Computed values

According to HSE06, Y substituting for Al in AlN (aluminum nitride) (charge +1, spin 1/2, about Cs symmetry, nucleus: N with 4 Al at 1.85 to 1.91 Å, 2.78 Å from the atom with the most spin, mean of 2 alike) has a p-orbital spin population in the atom's PAW sphere of 0.051 electrons.

At the r2SCAN on r2SCAN+rVV10 geometries level, a surface O atom (bonded to Si, and to Nb of the adsorbate; 0.5 Å below the adsorbate-free surface's top heavy atom) beside the adsorbed product of the step O-H* + O-NbF4* → (O)2NbF3* + HF (earlier: NbF5 monomer binds at O-H and loses F as HF) on amorphous SiO<sub>2</sub> with 4.1 OH groups/nm² (coverage 0.69 per nm²) (remark: one small patch, and a learned potential made the glass; the surface is metastable, as it has a lower form; the product may have lower forms) shows a net Bader charge of the oxygen atom in the ground state of -1.34 e and an atoms-in-molecules (AIM) charge on O with the core vacancy present and its charge counted of -0.80 e.

At the ωB97M-V/SMD//B3LYP-D4 level, the intermediate in the aqueous cleavage of the Si-Br bond of Si(SiH3)3-Br (a cluster model of silicon after a halogen's etch) by acid hydrolysis with H3O⁺ (1 further explicit water, etchant at 1 mol/L, associative path; at this point: adduct) shows a Si–Br(leaving group) Wiberg bond index of 0.40, a central Si atomic charge (IAO) of 0.25 e, a net atomic charge of the leaving Br from IAO population analysis of -0.51 e and a new-bond Si–O Wiberg index of 0.33.

At the RPBE//rev-vdW-DF2 level, the reaction Al(N(CH3)2)2I* → Al(N(CH3)2)2* + I* on Al/Cu-terminated θ-CuAl2(101) (remark: this method puts whole depositions too far uphill) shows a ΔE<sub>rxn</sub> (species adsorbed separately) of 0.15 eV.

According to r²SCAN, the Zr-vacancy pair (Zr<sub>Ga</sub>–V<sub>Ga</sub>) in monoclinic gallium oxide (on the Ga site with 4 O neighbours at a mean 1.84 Å and the Ga site with 4 O neighbours at a mean 1.84 Å, net spin 2 μB at charge +2 and 1 μB at charge +1) (remark: the same atoms are lower as another defect; one charge is never the lowest (negative U); the spin is unsure; the pair isn't bound at some charges; such energies were too low in their lab check) has a classical (Franck-Condon) emission energy for radiative electron capture at charge +2 of 0.51 eV.

At the rev-vdW-DF2//r2SCAN+rVV10 level, the reaction Zr* + 4 F* + H(Me2amd)(g) → Zr vacancy + ZrF3(Me2amd)(g) + HF(g) (Me2amd = N,N'-dimethylacetamidinate) at a top Zr atom (originally bonded to 6 F; already out on the surface, 6.4 Å from its lattice site) on fluorinated monoclinic ZrO2(-111), with 18.0 F per nm² (in a rebuilt form of the surface, 1.33 nm² cell) (remark: r2SCAN+rVV10 missed its lab check on which materials etch; the surface has many rebuilt forms, and lower ones may exist; the surface is metastable, as it has a lower form) shows an overall reaction energy per atom removed of 2.35 eV.

According to r²SCAN, an O atom (bonded to 2 In and 1 Ga; 3.10 Å from the defect) at interstitial H (charge +1; as a hydroxyl; nearest metals Ga at 2.4 Å, Ga at 2.5 Å, Ga at 2.9 Å, Ga at 2.9 Å and In at 3.4 Å) in amorphous In-Ga-Zn oxide (In:Ga:Zn = 2:3:1) (remark: such values missed their lab check; a learned potential made the glass) has a C_Q(¹⁷O) of 4.47 MHz and an asymmetry η<sub>Q</sub> of the quadrupole coupling tensor of 0.63.

At the LC-ωPBE-D3(BJ)/SMD//B3LYP-D4 with no outer waters and a literature proton hydration energy level, [Al(C<sub>10</sub>H<sub>13</sub>N<sub>2</sub>O<sub>8</sub>)(H<sub>2</sub>O)] = [Al(C<sub>10</sub>H<sub>12</sub>N<sub>2</sub>O<sub>8</sub>)]⁻ + H<sub>2</sub>O + H⁺ in water (ligand, in any protonation state: ethylenediaminetetraacetate) (remark: the same calculation in ωB97M-V/SMD missed its lab check; the method's mean absolute error on like measurements is 4.1 log units) shows a negative base-10 logarithm of the acid dissociation constant at 25 °C of -3.1.

At the optB88-vdW//rev-vdW-DF2 level, RuF₅* dissociation to RuF₄* + F* on the Ru/Si termination of CsCl-type RuSi(110), Cl-precovered at 6.2 nm⁻² (0.97 nm² cell) (remark: the same calculation in rev-vdW-DF2 missed its lab check on clean surfaces' barriers; the surface itself rearranges; an adsorbed state may be short-lived; the saddle has no imaginary mode on a rigid slab; the search may have missed a lower arrangement of the layer) shows an intrinsic activation energy of the surface step, from the adsorbed reactant of 0.04 eV.

At the r2SCAN+rVV10 level, the short-circuited Rh/o-Hf<sub>0.5</sub>Zr<sub>0.5</sub>O<sub>2</sub>/Rh heterostructure (polar Pca2_1 phase, all layers (111)-oriented) (6 cation planes thick, ordered alloy, fcc Rh strained to fit the film, abrupt single-domain model, polarization counted from cubic fluorite, with 1/2 O removed for each outermost cation at its top interface, polarized away from the top interface, at the interface that the polarization points away from) (remark: not checked against measurements) shows an interfacial separation (outermost film cations to first electrode plane) of 2.50 Å, a vertical buckling in the electrode's terminating layer at the interface of 0.28 Å, a Bader charge summed over the near half of the electrode, per interface area of -2.85 e/nm², a ⟨q<sub>Bader</sub>⟩ of the film's outermost O atoms of -1.25 e and a maximum protrusion of film oxygen beyond the film's outermost cations of 0.51 Å.

According to r2SCAN+rVV10, a neutral Al atom on Si's site in clean Si(001)-2×1 with +3.0% in-plane biaxial strain (2.51 nm² cell) (remark: a bare dimer is flat rather than buckled in some state; a structure isn't fully relaxed; on this stretched face a flat dimer may be lower; the reference has a trapped carrier, so it depends on that one's depth) has an average Al-host bond distance d<sub>avg</sub> (surface atomic layer) of 2.43 Å, a mean Al–host bond length in the third atomic layer (between the dimer rows) of 2.47 Å, a mean bond length of Al to its host neighbors in the fourth layer, inter-row site of 2.47 Å and an average Al bond length to host neighbours, layer 9 of 2.45 Å.

At the r2SCAN+rVV10 level, one He atom in vitreous LaAlO<sub>3</sub> (at one cell's bottleneck, in a ring of 3 Al, 1 La and 4 O atoms, centred 2.04 Å from the nearest atom of the undisturbed glass, closest contact He to O 2.20 Å, at the transition state) (remark: a learned potential made the glass) shows a helium partial charge from Bader analysis of -0.05 e, a maximum displacement d<sub>max</sub> of any glass atom of 0.18 Å and a strain energy stored in the glass of 0.14 eV.

At the r2SCAN on PBEsol geometries level, Mo<sub>45</sub>Si<sub>30</sub>N<sub>25</sub> in amorphous form (melt-quenched) (remark: a learned potential made the glass) shows a rough relative contribution of molybdenum to the PDOS at the Fermi level of 91 %, a rough relative contribution of silicon to the PDOS at the Fermi level of 4 % and a rough relative contribution of nitrogen to the PDOS at the Fermi level of 5 %.

According to r2SCAN+rVV10, a shorted metal/ferroelectric/metal capacitor with a tetragonal PbTiO<sub>3</sub> (001) film (space group P4mm) between a SrO-ended SrRuO<sub>3</sub>(001) bottom contact and an Au(001) top contact (17 cation planes thick, ending in TiO2, cubic perovskite SrRuO3 and fcc Au strained to fit the film, abrupt single-domain model, polarized away from the top interface) (remark: not checked against measurements) has a mean cation–anion relative polar displacement along the plane normal in the bulk of 0.41 Å.

At the transition-state theory with Eckart tunneling on r2SCAN-D4//ωB97X-D3(BJ) level, the gas-phase abstraction In(CH3)3 + F → In(CH2)(CH3)2 + HF (remark: in ωB97M-V at 300 °C it's limited by collisions, so only an upper bound; overstated, as the saddle lies below the reactants; the pair may be trapped as a complex) shows a decadic logarithm of the reaction rate constant in cm³ per molecule per second at 100 °C in the high-pressure limit of -9.3, a decadic logarithm of the reaction rate constant in cm³ per molecule per second at 200 °C in the high-pressure limit of -9.2, a decadic logarithm of the reaction rate constant in cm³ per molecule per second at 300 °C in the high-pressure limit of -9.2 and a decadic logarithm of the reaction rate constant in cm³ per molecule per second at 400 °C in the high-pressure limit of -9.1.

At the r²SCAN level, an In atom (bonded to 5 O; 3.67 Å from the defect) at interstitial H (charge +1; as a hydroxyl; nearest metals Ga at 2.5 Å, In at 2.7 Å, Zn at 2.7 Å, Zn at 2.7 Å and Zn at 2.9 Å) in amorphous In-Ga-Zn oxide (In:Ga:Zn = 1:1:2) (remark: not checked against measurements; a learned potential made the glass; without the cell's charged background, about 0.2 eV higher per unit of positive charge; with the core hole its sign may differ) shows an initial-state indium 1s core-electron binding energy minus its mean value in the film without defects of 0.12 eV and a defect-induced initial-state shift in the In 1s binding energy of the same atom of 0.01 eV.

At the r2SCAN+rVV10 level, a single Al adatom on hydroxylated monoclinic HfO2(-111), with 2.3 terminal OH and 2.3 bridging OH per nm² (unreacted with the surface) (remark: this method missed its lab check) shows a binding energy relative to the free atom (positive = bound) of 2.44 eV.

According to rev-vdW-DF2, CH<sub>2</sub>CH<sub>2</sub>I adsorbed on (111)-oriented rhodium after prior adsorption of 1.9 C₅H₅ groups per nm² (1.57 nm² cell) (remark: this method missed its lab check on clean surfaces; an adsorbed state may be short-lived) has a ΔE<sub>f</sub> (vs. CH<sub>4</sub>(g), HI(g), H<sub>2</sub>(g)) of 0.73 eV.

At the LAK on r2SCAN geometries level, a Ga atom (neighbours O at 1.84, 1.85 and 1.87 Å; nearest metal In at 2.89 Å; 1.88 Å from the defect) with the most spin in its sphere at an O vacancy with one H 3.4 Å away (charge 0; as H on metal; the missing O was bonded to 2 In and 2 Ga; the metals nearest to the vacant site are Ga at 1.9 Å, In at 2.0 Å, Zn at 2.2 Å, Ga at 2.9 Å and Zn at 3.7 Å) in amorphous oxide with a metal composition of In:Ga:Zn = 3:2:1 (remark: not checked against measurements; a learned potential made the glass; the isotropic part lacks core polarization; this form is never the stable one in HSE06) shows a ⁶⁹Ga isotropic HFC constant of 1429 MHz, a ⁶⁹Ga hyperfine tensor principal component with the smallest absolute value of 1369 MHz, an intermediate-magnitude principal value of the ⁶⁹Ga hyperfine tensor of 1371 MHz and a largest-magnitude principal value of the ⁶⁹Ga hyperfine tensor of 1547 MHz.

At the PBEsol level, In migration by the vacancy mechanism in zinc-blende ZnS [F-43m] (path: the lowest for long-range travel, on Zn's site, paired with a vacancy of Zn, charge -1) (remark: a rival form or path lies close; not checked against measurements) shows a ΔP<sub>min</sub>, lowest principal value of the transition-state elastic dipole tensor less the orientational average of the ground-state one (P > 0 for expansion) of -2.7 eV, an intermediate principal value of the saddle-point elastic dipole tensor relative to the orientation-averaged ground state (positive = expansive) of 1.3 eV and a maximum eigenvalue of the elastic dipole difference P<sub>saddle</sub> − ⟨P<sub>gs</sub>⟩, with ⟨ ⟩ the average over orientations (positive = expansive) of 3.7 eV.

According to r2SCAN+rVV10, the etch step (*Ge)2(*GeH)GeBr + HBr(g) → (*Ge)2GeBr2 + *GeH2 (HBr breaking the Ge-Ge dimer bond) on Ge(100)-2×1 with the dangling bond of every dimer atom saturated by one H (1.28 nm² cell) (remark: not checked against measurements) has a binding energy of the reactant to the surface (negative if bound) of -0.25 eV, a ΔE (separated reactants → product) of -0.06 eV and a product energy relative to the separated reactants at the best site found of -0.46 eV.

At the DD-PBE0 on HSE06 geometries level, the Hf-O pair (Hf<sub>Zr</sub>–O<sub>i</sub>) in monoclinic zirconia (charge +1, spin 1/2, about C1 symmetry, nucleus: O with 1 O at 1.37 Å, 2 Zr at 2.19 to 2.30 Å and 1 Hf at 2.36 Å, 1.37 Å from the atom with the most spin) (remark: this charge is never the stable one) shows an isotropic part of the ¹⁷O hyperfine tensor of -17.5 MHz, a ¹⁷O anisotropic hfi parameter (A∥ − a)/2 of -32.7 MHz, an e²qQ/h for ¹⁷O of -15.4 MHz and a Voronoi atomic spin population ρ of 0.164 electrons.

According to r2SCAN+rVV10//rev-vdW-DF2, AlI<sub>3</sub> adsorbed on the mixed aluminum/cobalt-terminated (110) face of CoAl already covered with 6.6 CO species per square nanometer (0.91 nm² cell) (remark: the same calculation in rev-vdW-DF2 missed its lab check on clean surfaces; an adsorbate has partly split; it may split as it lands; a ligand has nearly left the adsorbed molecule; the slab's lower magnetic state isn't used; it binds differently on the clean surface) has a change in E<sub>ads</sub> with respect to the pristine surface (positive = less strongly bound) of 2.21 eV.

According to r²SCAN, substitutional Ti on the Si site at the Si core of a Lomer dislocation in SiC (silicon carbide) [F-43m] (Burgers vector 1/2⟨110⟩, line along ⟨110⟩, glide plane (001), core structure: 5/7 ring, one defect per 12.3 Å of line) (remark: this method missed its lab check in Si; the crystal between the cell's cores is strongly sheared) has a binding energy to the dislocation (positive = attractive) at a Fermi level 0.34 eV above the VBM of 1.27 eV and a binding energy to the dislocation (positive = attractive) at a Fermi level 1.66 eV above the VBM of 1.27 eV.

According to HSE06, the N-vacancy pair (N<sub>As</sub>–V<sub>Ga</sub>) in GaAs (gallium arsenide) (in its lowest form at each charge) (remark: the spin is unsure) has an Ω<sub>rel</sub> for q = -1 with E<sub>F</sub> at the valence-band maximum of -30.5 Å^3, a relaxation volume for q = -1, E<sub>F</sub> at the CBM of -49.4 Å^3, a rate of change of the formation energy with equibiaxial tensile strain in (001), charge -1, Fermi level at the top of the valence band of 158 meV/%, a dE_f/dε for uniaxial stress ∥ [110] (ε > 0 in tension, q = -1, E<sub>F</sub> = E<sub>VBM</sub>, min. over orientations) of 25 meV/% and a formation energy change per unit tensile strain under [110] uniaxial stress, highest value over orientations, q = -1, E<sub>F</sub> at the valence band maximum of 130 meV/%.

At the r2SCAN+rVV10 level, a short-circuited Mo(110)/wurtzite Al<sub>0.67</sub>Sc<sub>0.33</sub>N(0001)/Mo(110) capacitor (8 cation planes thick, ordered alloy with zigzag chains of the rarer cation, bcc Mo strained to fit the film, abrupt single-domain model, with Ru in place of the metal of the electrode's first plane at its top interface, polarized away from the top interface) (remark: not checked against measurements; an electrode reconstructed) shows a film-center-to-bulk ratio of out-of-plane polarization of 99 %.

According to optB86b-vdW on r2SCAN geometries, Nb diffusion via vacancies in Pd<sub>2</sub>Si (palladium silicide) [P-62m] (on Pd's site, paired with a vacancy of Pd) (remark: not checked against measurements; activation energies built on it missed their lab check) has an in-plane migration barrier, (001) plane of 1.87 eV and an E<sub>saddle</sub>,max (solute hops) − E<sub>min</sub> (solute–vacancy pair) of 1.87 eV.

At the r2SCAN+rVV10 level, the band of the umbrella of CH3 bonded to Si (3 modes per cell) at the reacting site before the step O-SiMe3* + Al2Me6 → O-Al2Me5* + SiMe4 (earlier: SiMe3(NMe2) binds at O-H and loses NMe2 as HNMe2) on hydroxylated alpha-Al<sub>2</sub>O<sub>3</sub> (0001) carrying 15.3 × 10¹⁴ bridging OH/cm² (1.4 nm² cell) (remark: such values missed their lab check in r2SCAN+rVV10) shows an intensity-weighted average harmonic wavenumber of 1246 1/cm and a harmonic frequency with H replaced by D of 992 1/cm.

According to PBE0-D3(BJ)//ωB97X-D3(BJ), the product complex of the gas-phase protolysis Ta(N(CH<sub>3</sub>)<sub>2</sub>)5 + HI → Ta(N(CH<sub>3</sub>)<sub>2</sub>)4I + HN(CH<sub>3</sub>)<sub>2</sub> (singlet) (remark: not checked against measurements) has a relative enthalpy at 298 K (vs. separated reactants) of -144.9 kJ mol⁻¹.

According to ωB97M-V/SMD//B3LYP-D4, the silicon nitride wet-etch step in which water, aided by HF, cleaves the Si-N bond of the model cluster Si(NHSiH<sub>3</sub>)<sub>3</sub>-NH<sub>2</sub> in aqueous solution (3 further explicit waters, etchant at 1 mol/L, an alternative to the lowest path found, associative path) (remark: this method missed its lab check; ωB97M-V's Si-N barriers are far below those from measured etch rates) has a Gibbs energy of activation at 25 °C taken as the largest increase from the reactants or any preceding minimum of 47.1 kJ mol⁻¹.

According to r2SCAN+rVV10, polar orthorhombic (Pca21) HfO<sub>2</sub> with Y on 3.12% of the cation sites and V on 3.12% of the cation sites (stress-free, one quasi-random Hf30YVO64 cell, uniform polarization reversal with oxygen crossing the cation planes, through Pbcm) (remark: not checked against measurements) has a polarization reversal barrier of 155.0 meV per formula unit, a relative energy of the reversed state (initial state = 0, dopants not redistributed) of -0.6 meV per formula unit and a P<sub>sp</sub> (half the switching charge along c) of 71.6 μC/cm2.

At the r²SCAN level, the dangling-bond Si atom (neighbours: two N, one O) exchanged for P, near the interface of Si<sub>2</sub>N<sub>2</sub>O on Si(001) (3.4 Å into the amorphous Si2N2O from interface 2) (remark: one site in one model; shallow levels aren't counted) shows a thermodynamically stable charge state across the entire band gap of Si of 0.00 e.